Simulation summary

* ScMgB4 (space group P6/mmm): r²SCAN wavelength of the reflectance dip 420 nm, dip reflectance 28 %
* Sn7Ru3 (space group Im-3m): r²SCAN wavelength of the reflectance dip 720 nm, dip reflectance 38 %
* Rh3Sc3GeAs2 (space group P-62m): r²SCAN wavelength of the reflectance dip 620 nm, dip reflectance 42 %
* Cu2AsSe2S (space group Cmc21): r²SCAN wavelength of the reflectance dip 620 nm, dip reflectance 22 %
* Mg8LaSr3 (space group R3m): r²SCAN wavelength of the reflectance dip 450 nm, dip reflectance 48 %
* Ni4MgNdH7 (space group F-43m): r²SCAN wavelength of the reflectance dip 520 nm, dip reflectance 28 %
* Co5Fe3 (space group Cmmm): r²SCAN wavelength of the reflectance dip 460 nm, dip reflectance 50 %
* CaAlGe (space group P63/mmc): r²SCAN wavelength of the reflectance dip 410 nm, dip reflectance 46 %
* Ni3Mn2Si (space group P63/mmc): r²SCAN wavelength of the reflectance dip 550 nm, dip reflectance 53 %
* Ta10Nb (space group C2/m): r²SCAN wavelength of the reflectance dip 550 nm, dip reflectance 35 %
* Cu5Sc6Si (space group Cmmm): r²SCAN wavelength of the reflectance dip 440 nm, dip reflectance 36 %
* AuIr2Hf (space group P4/mmm): r²SCAN wavelength of the reflectance dip 660 nm, dip reflectance 50 %